Computed values

Calculations on a two-dimensional crystal of ordered Bi3SbSe5.5S0.5 with DFT-r2SCAN yield a conduction band minimum below the vacuum level of 4.91 eV.
With r2SCAN+D3(BJ), we obtain for a (11-20)-oriented ordered ZnSe0.5Te0.5 surface (P3m1, #156) (4.2 Å film) a conduction band minimum below the vacuum level of 2.84 eV.
Calculations on a (001)-oriented monoclinic TaLaO4 surface (11.5 Å film) with revPBE yield a conduction band minimum below the vacuum level of 1.57 eV.
Calculations on a two-dimensional crystal of ordered GaTe0.5Se0.5 (R3m, #160) (4 layers) with PBE+D3(BJ) (remark: doubtful) yield a conduction band minimum below the vacuum level of 3.85 eV.
With LAK, we obtain for a (11-20)-oriented BiNaSSe surface (R3m, #160) (8.3 Å film) a conduction band minimum below the vacuum level of 2.99 eV.
With DFT (LDA), we obtain for a thin film exposing the (001) face of NaAsF6 (about 8 Å thick (on the ordered crystal's own axes)) a conduction band minimum below the vacuum level of 5.11 eV.
With DFT-PBEsol, we obtain for a (11-20)-oriented wurtzite ZnS surface (3.8 Å film) a conduction band minimum below the vacuum level of 3.29 eV. Experiment gives ZnS (zincblende, F-43m) an electron affinity of 3.9 eV.
With DFT-HSE06, we obtain for a two-dimensional crystal of Bi3SbTe6 (Pm, #6) (2 layers) a conduction band minimum below the vacuum level of 4.34 eV.
With DFT-PBEsol, we obtain for the (11-20) surface of NbSi3C4 (R3m) (6.3 Å film) a conduction band minimum below the vacuum level of 4.34 eV.
With r2SCAN+rVV10, we obtain for the (11-20) surface of In2AlSb2As (P3m1) (11.1 Å film) a conduction band minimum below the vacuum level of 4.10 eV.
With DFT-PBE, we obtain for a (0001)-oriented A-La2O3 surface (12.4 Å film) a conduction band minimum below the vacuum level of 1.49 eV. In the lab, La2O3 (P-3m1) shows an electron affinity of 1.9 eV.
Calculations on a (110)-oriented zinc-blende ZnTe surface (8.5 Å film) with DFT (LDA) yield a conduction band minimum below the vacuum level of 3.45 eV. Experimentally, ZnTe (cubic, F-43m) has an electron affinity of 3.53 eV (298 K).